Sn2MoS4Se2 (No. 12), biaxial ε∥ = -1%, (001) plane | r2SCAN+rVV10 | electronic DOS in a window of about ±0.2 eV centered on the Fermi energy: 0.182 states/eV per atom | spin polarization ratio near the Fermi energy: 59.93 % | largest local magnetic moment (spin contribution): 1.637 μ_B | total energy per atom referenced to zero strain: 2.297 meV/atom | mean biaxial stress (tension positive): -1.530 GPa
Cs2GeClBr3 (No. 71) | DFT-HSE06 | theoretical band gap Eg: 1.89 eV